- bare GaAs(110), recoil ejection of As from the surface, kick along the outward normal to the As atom, which has 3 As-Ga bonds to the surface and is outermost, 1.35 nm² cell at 0 K, one trajectory after a recoil of 7.916 eV: r2SCAN molecular dynamics vertical rise Δz of As at 152.2 fs 3.54 Å, vertical rise Δz of As at 206.05 fs 4.01 Å